DFT results

## tetragonal (P42/nmc) HfO2 with uncompensated vacancies on 3.12% of the O sites, stress-free, Hf32O62 cell
HSE06 on r²SCAN+rVV10 geometries results
remark: the same calculation in r2SCAN+rVV10 missed its lab check
energy referenced to the polar Pca21 structure: 69.3 meV per formula unit

## tetragonal polymorph of ZrO₂ (P42/nmc) with 3.12% of its cation sites taken by Lu and 3.12% by Nb, stress-free, one quasi-random Zr30LuNbO64 cell
r²SCAN+rVV10 results
remark: this method missed its lab check
energy referenced to the polar Pca21 structure: 22.6 meV per formula unit

## Hf₀.₅Zr₀.₅O₂ + 3.12 at.% Te (cation basis), orthorhombic Pbca, antipolar, stress-free, one quasi-random Zr16Hf15TeO64 cell
r²SCAN+rVV10 results
remark: not checked against measurements
energy referenced to the polar Pca21 structure: -11.6 meV per formula unit

## Zn-doped tetragonal (P42/nmc) ZrO₂ with Zn on 3.12% of cation sites and compensating vacancies on 1.56% of O sites, stress-free, one quasi-random Zr31ZnO63 cell
GGA-PBEsol results
remark: the same calculation in r2SCAN+rVV10 missed its lab check
energy referenced to the polar Pca21 structure: 12.0 meV per formula unit

## Ge-doped m-ZrO₂ (space group P21/c), 3.12 cat.% Ge, with uncompensated O vacancies at 1.56% of O sites, stress-free, one quasi-random Zr31GeO63 cell
r²SCAN results
remark: not checked against measurements
energy referenced to the polar Pca21 structure: -39.2 meV per formula unit

## antipolar Pbca-HfO₂ with 9.38% of the host cations replaced by beryllium and 4.69% of the oxygen sites left vacant to compensate, stress-free, one quasi-random Hf29Be3O61 cell
r²SCAN+rVV10 results
remark: not checked against measurements; the polar phase is strongly distorted; a more distorted form of the stress-free polar phase is lower
energy referenced to the polar Pca21 structure: -11.8 meV per formula unit

## Nd-doped tetragonal (P42/nmc) Hf₀.₅Zr₀.₅O₂ with Nd on 18.8% of cation sites and compensating vacancies on 4.69% of O sites, stress-free, one quasi-random Hf13Zr13Nd6O61 cell
r²SCAN results
remark: the same calculation in r2SCAN+rVV10 missed its lab check; the polar phase is strongly distorted; the tetragonal cell is distorted, and is tetragonal only on average; nearer to cubic than to tetragonal
energy referenced to the polar Pca21 structure: -48.1 meV per formula unit

## Sn-doped t-ZrO₂ (P42/nmc, 18.8% Sn on cation sites), stress-free, one quasi-random Zr26Sn6O64 cell
GGA-PBEsol results
remark: the same calculation in r2SCAN+rVV10 missed its lab check
energy referenced to the polar Pca21 structure: 20.1 meV per formula unit